Simulation summary

compound, space group, system, theory, remark, result
AlIn2Sc5, I4/mmm, "neutral missing scandium atom (next to 2 Al, 4 In and 6 Sc), supercell size: 32 atoms", vdW-DF2, -, density of states within about 0.4 eV of the Fermi energy 1.210 states/eV per atom
ZnRh2Ta, I4/mmm, -, PBEsol, -, bulk modulus B 242 GPa
IrIn2BiO8, Cmmm, "(010) surface, 3.5 Å film", HSE06, not the ground state, γ_surf 0.71 J/m^2
Zr2SeTe3, P-3m1, -, HSE06+D3(BJ), -, calculated electronic band gap 0.00 eV
RuPbTeO6, P312, "(11-20) facet, 7.9-Å-thick slab", HLE16, -, largest local magnetic moment (spin contribution) 1.713 Bohr magnetons
SrP4, P2_1/c, "neutral missing phosphorus atom (3-fold site), supercell size: 30 atoms", r2SCAN, -, mean radial shift ⟨Δr⟩ of the defect's first neighbours (negative if inward) -0.162 Å; largest atomic shift in the host crystal 0.986 Å
HfZr2SiC4, P3m1, "(11-20) surface, 6.9 Å film", HSE06, -, calculated lowest direct band-gap energy E_dir 1.189 eV
CoNi4Ag3, Cmmm, -, EAM (force field), -, ΘD (elastic) 270.6 K
ZnCuNiRh, F-43m, "(110) facet, 10.2-Å-thick slab", LDA, "doubtful: the cells may be in different spin or electronic states, so their differences needn't come from the stated change", E_vac − EF 5.24 eV
PdPtCo2Si2, P-4m2, -, HSE06, -, density of states within about 0.4 eV of the Fermi energy 0.318 states/eV per atom
Pd2TiSc, P4/mmm, "(110) facet, 8.9-Å-thick slab", HSE06, doubtful: it includes the strain energy of another functional's geometry, γ_surf 1.28 J/m^2
Bi2PtNi, P-3m1, -, r2SCAN+rVV10, -, E_f -0.14 eV atom⁻¹
Fe3Sn, P63/mmc, "(10-10) surface, 13.9 Å film", PBEsol, -, density of states within about 0.2 eV of the Fermi energy 0.669 states/eV per atom; near-EF spin polarization -12.39 %; largest local magnetic moment (spin contribution) 2.443 Bohr magnetons
W3TaS8, Imm2, "arsenic dopant on a sulfur site (site 4 of 4), site fraction 1/16", LDA, doubtful: it includes the strain energy of another functional's geometry, substitution energy E_sub 2.28 eV
Ge5Si, P21/m, "(010) surface, 8.0 Å film, hydrogen-capped", PBEsol, -, surface energy referenced to the bulk and molecular H2 0.296 J/m^2
CrU2N3, Immm, -, LDA, -, density of states within about 0.2 eV of the Fermi energy 1.463 states/eV per atom; largest local magnetic moment (spin contribution) 0.000 Bohr magnetons
Mg2Si, P4/nmm, "(100) surface, 8.3 Å film", r2SCAN+rVV10, -, E_vac − EF 3.63 eV
copper (Cu), -, "substitutional vanadium impurity, doped with 6.25% vanadium", HSE12s, -, density of states within about 0.4 eV of the Fermi energy 0.247 states/eV per atom; near-EF spin polarization -2.58 %; M_tot per cell 2.889 Bohr magnetons; largest local magnetic moment (spin contribution) 2.502 Bohr magnetons
NbTiSc2Ge2, P-4m2, "tantalum dopant on a scandium site, site fraction 1/8", HSE06, -, density of states within about 0.4 eV of the Fermi energy 0.494 states/eV per atom
Sn2NbS5Se, P1, -, HSE06+D3(BJ), -, density of states within about 0.4 eV of the Fermi energy 0.170 states/eV per atom
Ag2RhMg3, P-3m1, "(10-10) facet, 3.9-Å-thick slab", PBEsol, -, γ_surf 1.15 J/m^2
Bi7La3, Cmmm, "(010) facet, 13.1-Å-thick slab", PBEsol, -, γ_surf 0.59 J/m^2
AuZrGe2, C2/m, "gallium dopant on a gold site, site fraction 1/8", HSE06, doubtful: it includes the strain energy of another functional's geometry, substitution energy E_sub -0.75 eV
Rb2PdH4, P42/mnm, -, PBEsol, -, me* 0.97 mₑ